Simulation summary

Formula & Case & Theory & Remark & Result \\
\hline
amorphous form of InGaZnO4 & Zn atom (neighbours O at 1.94, 1.95 and 2.02 Å; H at 1.66 Å; nearest metal Zn at 2.93 Å; 1.66 Å from the defect) at an O vacancy holding two H (charge 0; as two H on metals; the missing O was bonded to 3 In and 1 Zn; nearest metals In at 2.1 Å, In at 2.3 Å, Zn at 2.3 Å, In at 2.4 Å and Zn at 2.9 Å) & r2SCAN ΔSCF & not checked against measurements; a learned potential made the glass; includes a lasting rearrangement of the glass & zinc 2p core-level binding energy minus its mean value in the film without defects 0.16 eV \\
amorphous ternary oxide containing indium and zinc in a mole ratio of 1 to 1 & Zn atom (neighbours O at 1.95, 1.96, 2.00 and 2.12 Å; nearest metal Zn at 2.82 Å), melt-quench model no. 1, without defects & r2SCAN ΔSCF & not checked against measurements; a learned potential made the glass & zinc 2p core-level binding energy minus its mean value in the film without defects 0.24 eV \\
amorphous In-Ga-Zn-O (In:Ga:Zn = 1:3:6) & Zn atom (with a share of the trapped electrons; neighbours O at 1.94, 2.02 and 2.49 Å; nearest metal Zn at 2.49 Å; 4.71 Å from the defect) at an O vacancy holding one H (charge -1; as H on metal; the missing O was bonded to 1 In and 2 Zn; nearest metals Zn at 1.8 Å, In at 2.1 Å, Zn at 2.8 Å, Zn at 2.8 Å and Zn at 3.0 Å) & HSE06 ΔSCF on r2SCAN geometries & not checked against measurements; a learned potential made the glass; it may ionize in a larger cell; metals trap two of the electrons, and in HSE06 such forms are almost never as stable as charge +1; without the cell's charged background, about 0.2 eV higher per unit of positive charge & zinc 2p core-level binding energy minus its mean value in the film without defects -0.42 eV \\
amorphous ternary oxide containing gallium and zinc in a mole ratio of 1 to 2 & Zn atom (neighbours O at 1.91, 1.92, 1.98 and 2.31 Å; nearest metal Ga at 2.78 Å; 2.52 Å from the defect) at an O vacancy (charge +2; the missing O was bonded to 1 Ga and 2 Zn; nearest metals Zn at 2.5 Å, Zn at 2.5 Å, Ga at 2.9 Å, Ga at 3.1 Å and Ga at 3.4 Å) & HSE06 ΔSCF on r2SCAN geometries & not checked against measurements; a learned potential made the glass; includes a lasting rearrangement of the glass; without the cell's charged background, about 0.2 eV higher per unit of positive charge & zinc 2p core-level binding energy minus its mean value in the film without defects 0.59 eV \\
amorphous In-Ga-Zn oxide (In:Ga:Zn = 4:1:1) & nearest metal to an H on metal at interstitial H (charge -1) & r2SCAN ΔSCF & not checked against measurements; a learned potential made the glass; without the cell's charged background, about 0.2 eV higher per unit of positive charge; some sites include a lasting rearrangement of the glass; most sites probably have a lower form & average Zn 2p binding energy shift for 5 sites occupied by Zn, with respect to the Zn average in the defect-free film 0.02 eV; lowest Zn 2p chemical shift from the mean zinc binding energy in the defect-free film (5 sites where the atom is zinc) -0.10 eV; Zn 2p core-level binding energy shift relative to the Zn average in the defect-free film (maximum over 5 sites where the atom is Zn) 0.13 eV \\
amorphous In-Ga-Zn oxide (In:Ga:Zn = 4:2:3) & Zn atom (neighbours O at 1.94, 2.02, 2.03, 2.15 and 2.31 Å; nearest metal In at 2.94 Å; 2.32 Å from the defect) at interstitial H (charge +1; as a hydroxyl; nearest metals Zn at 2.3 Å, In at 2.4 Å, Ga at 2.5 Å, Zn at 2.7 Å and In at 3.0 Å) & HSE06 ΔSCF on r2SCAN geometries & not checked against measurements; a learned potential made the glass; includes a lasting rearrangement of the glass; without the cell's charged background, about 0.2 eV higher per unit of positive charge & zinc 2p core-level binding energy minus its mean value in the film without defects 0.43 eV \\
amorphous In-Ga-Zn-O (In:Ga:Zn = 1:1:4) & Zn atom (with a share of the trapped electrons; neighbours O at 1.95, 2.00 and 2.06 Å; nearest metal In at 2.68 Å; 2.48 Å from the defect) at interstitial H (charge -1; as a hydroxyl; nearest metals Ga at 2.4 Å, Zn at 2.5 Å, Zn at 2.6 Å, Ga at 2.8 Å and Ga at 3.0 Å) & LAK ΔSCF on r2SCAN geometries & not checked against measurements; a learned potential made the glass; it may ionize in a larger cell; metals trap two of the electrons, and in HSE06 such forms are almost never as stable as charge +1; without the cell's charged background, about 0.2 eV higher per unit of positive charge & zinc 2p core-level binding energy minus its mean value in the film without defects 0.24 eV \\
ZnO & Ru replacing Zn, charge +2, atom: Zn with 3 O at 1.90 to 1.91 Å, 5.3 Å from the defect & HSE06 ΔSCF on r2SCAN geometries & such values missed their lab check, which had only other elements & Zn 2p core-level binding energy shift from the defect-free crystal 1.48 eV \\
amorphous In-Ga-Zn-O (In:Ga:Zn = 3:1:2) & Zn atom (neighbours O at 1.95, 1.98, 1.99 and 2.48 Å; H at 1.77 Å; nearest metal Zn at 2.89 Å; 1.77 Å from the defect) at interstitial H (charge -1; as H on metal; nearest metals Zn at 1.8 Å, In at 1.9 Å, Zn at 2.5 Å, In at 2.7 Å and Ga at 3.3 Å) & LAK ΔSCF on r2SCAN geometries & not checked against measurements; a learned potential made the glass; usually not the lowest form at this charge; includes a lasting rearrangement of the glass; without the cell's charged background, about 0.2 eV higher per unit of positive charge & zinc 2p core-level binding energy minus its mean value in the film without defects 0.06 eV \\
amorphous ternary oxide containing indium and zinc in a mole ratio of 1 to 3 & Zn atom (neighbours O at 1.89, 1.99, 2.00 and 2.02 Å; nearest metal Zn at 2.61 Å; 3.93 Å from the defect) at interstitial H (charge +1; as a hydroxyl; nearest metals Zn at 2.5 Å, In at 2.6 Å, Zn at 2.6 Å, Zn at 2.6 Å and Zn at 2.6 Å) & r2SCAN ΔSCF & not checked against measurements; a learned potential made the glass; without the cell's charged background, about 0.2 eV higher per unit of positive charge & zinc 2p core-level binding energy minus its mean value in the film without defects 0.19 eV \\
amorphous ternary oxide containing indium and zinc in a mole ratio of 1 to 5 & Zn atom (neighbours O at 1.97, 1.97, 1.99 and 2.02 Å; nearest metal Zn at 2.89 Å; 3.48 Å from the defect) at an O vacancy (charge +2; the missing O was bonded to 4 Zn; nearest metals Zn at 1.9 Å, Zn at 2.0 Å, Zn at 2.1 Å, Zn at 2.5 Å and Zn at 2.9 Å) & LAK ΔSCF on r2SCAN geometries & not checked against measurements; a learned potential made the glass; without the cell's charged background, about 0.2 eV higher per unit of positive charge & zinc 2p core-level binding energy minus its mean value in the film without defects -0.08 eV \\
amorphous In-Ga-Zn-O (In:Ga:Zn = 1:1:2) & Zn atom (with a share of the trapped electrons; neighbours O at 1.94, 1.99 and 1.99 Å; nearest metal In at 2.53 Å; 4.38 Å from the defect) at interstitial H (charge -1; as a hydroxyl; nearest metals Zn at 2.6 Å, Zn at 2.6 Å, Ga at 2.6 Å, Ga at 2.6 Å and In at 2.9 Å) & r2SCAN ΔSCF & not checked against measurements; a learned potential made the glass; metals trap two of the electrons, and in HSE06 such forms are almost never as stable as charge +1; includes a lasting rearrangement of the glass; without the cell's charged background, about 0.2 eV higher per unit of positive charge & zinc 2p core-level binding energy minus its mean value in the film without defects 0.20 eV \\
amorphous In-Ga-Zn-O (In:Ga:Zn = 5:1:3) & metal with a share of the trapped electrons at interstitial H (charge -1; with two electrons trapped on metals) & LAK ΔSCF on r2SCAN geometries & not checked against measurements; a learned potential made the glass; without the cell's charged background, about 0.2 eV higher per unit of positive charge; most sites may ionize in a larger cell; most sites include a lasting rearrangement of the glass; most sites are probably less stable than at charge +1 & average Zn 2p binding energy shift for 5 sites occupied by Zn, with respect to the Zn average in the defect-free film -0.05 eV; lowest Zn 2p chemical shift from the mean zinc binding energy in the defect-free film (5 sites where the atom is zinc) -0.17 eV; Zn 2p core-level binding energy shift relative to the Zn average in the defect-free film (maximum over 5 sites where the atom is Zn) 0.08 eV \\
HfO2 on InGaZn4O7 (both amorphous) & Zn atom (bonded to 4 O at 1.97 to 2.01 Å; 0.3 Å into the amorphous HfO2 from the interface) in a stack & PBEsol ΔSCF on HSE06 geometries & atoms' shifts narrowly missed their lab check; one small model of the interface; includes this model's interface dipole & Zn 2p core-electron binding energy shift (ΔCEBE), with the a-InGaZn4O7 interior average set to zero -0.14 eV; initial-state contribution to the Zn 2p core-level shift relative to the mean line inside the amorphous InGaZn4O7 -0.14 eV; final-state part of the Zn 2p CLS (vs. a-InGaZn4O7 interior mean) 0.00 eV \\
amorphous In-Ga-Zn-O (In:Ga:Zn = 2:2:1) & Zn atom (neighbours O at 1.89, 1.92, 1.95 and 2.09 Å; nearest metal Ga at 2.91 Å; 2.39 Å from the defect) at interstitial H (charge +1; as a hydroxyl; nearest metals Zn at 2.4 Å, Zn at 2.6 Å, In at 2.7 Å, In at 2.7 Å and In at 2.8 Å) & LAK ΔSCF on r2SCAN geometries & not checked against measurements; a learned potential made the glass; without the cell's charged background, about 0.2 eV higher per unit of positive charge & zinc 2p core-level binding energy minus its mean value in the film without defects 0.09 eV \\
HfO2 on In3GaZn2O8 (both amorphous) & Zn atom (bonded to 4 O at 1.88 to 2.03 Å; 1.3 Å into the amorphous HfO2 from the interface) in a stack & HSE06 ΔSCF & atoms' shifts narrowly missed their lab check; one small model of the interface; includes this model's interface dipole & Zn 2p core-electron binding energy shift (ΔCEBE), with the a-In3GaZn2O8 interior average set to zero -0.02 eV \\
Al2O3 on InGaZnO4 (both amorphous) & Zn atom (bonded to 4 O at 1.91 to 2.21 Å; 3.9 Å from the defect's centre; 1.8 Å into the amorphous InGaZnO4 from the interface) at an O vacancy with added 2 H (charge +4; 1.8 Å into the amorphous InGaZnO4 from the interface) in a stack & PBEsol ΔSCF on HSE06 geometries & atoms' shifts narrowly missed their lab check; one small model of the interface; includes a wider rearrangement of the stack; atoms move off their sites; the passivant doesn't stay bonded at the defect; the defect has rebonded away from its first site & Zn 2p XPS peak shift toward higher binding energy from the average position inside the amorphous InGaZnO4 before the defect is introduced 1.01 eV; initial-state contribution to the Zn 2p core-level shift relative to the mean line position inside defect-free amorphous InGaZnO4 0.88 eV; final-state relaxation component of the zinc 2p photoemission shift from the average line inside the amorphous InGaZnO4 before the defect is introduced 0.13 eV \\
amorphous In-Ga-Zn-O (In:Ga:Zn = 3:2:1) & Zn atom (neighbours O at 1.94, 1.99, 2.03 and 2.03 Å; nearest metal Ga at 3.02 Å; 2.9 Å from the defect) at an O vacancy (charge +2; the missing O was bonded to 3 In and 1 Ga; nearest metals Ga at 2.1 Å, In at 2.3 Å, In at 2.4 Å, In at 2.8 Å and Zn at 2.9 Å) & LAK ΔSCF on r2SCAN geometries & not checked against measurements; a learned potential made the glass; includes a lasting rearrangement of the glass; without the cell's charged background, about 0.2 eV higher per unit of positive charge & zinc 2p core-level binding energy minus its mean value in the film without defects -0.01 eV \\
amorphous In-Ga-Zn oxide (In:Ga:Zn = 3:1:1) & Zn atom (neighbours O at 1.94, 2.00 and 2.00 Å; H at 1.93 Å; nearest metal In at 3.09 Å; 1.93 Å from the defect) at an O vacancy holding one H (charge +1; as H on metal; the missing O was bonded to 2 In and 2 Zn; nearest metals Zn at 2.0 Å, In at 2.1 Å, In at 2.4 Å, Zn at 2.6 Å and Zn at 3.1 Å) & r2SCAN ΔSCF & not checked against measurements; a learned potential made the glass; without the cell's charged background, about 0.2 eV higher per unit of positive charge & zinc 2p core-level binding energy minus its mean value in the film without defects 0.27 eV \\
amorphous In-Ga-Zn-O (In:Ga:Zn = 5:1:6) & Zn atom (neighbours O at 1.85, 1.96, 1.98 and 2.33 Å; nearest metal In at 2.70 Å; 2.7 Å from the defect) at an O vacancy (charge +2; the missing O was bonded to 3 In and 1 Zn; nearest metals In at 2.4 Å, In at 2.5 Å, Zn at 2.7 Å, In at 2.9 Å and Zn at 3.1 Å) & r2SCAN ΔSCF & not checked against measurements; a learned potential made the glass; without the cell's charged background, about 0.2 eV higher per unit of positive charge & zinc 2p core-level binding energy minus its mean value in the film without defects 0.62 eV \\